r²SCAN+rVV10 run on tetragonal Ag2InGaTe4 (space group I-42m, No. 121) finished: energy separation between the two highest valence bands = 0.00 eV